Calculated properties

[SevenNet-l3i5 (machine-learned potential)] Ca4IrPt [C2/c] (remark: without LO-TO splitting): maximum zone-center phonon frequency (no LO-TO splitting) = 233 cm⁻¹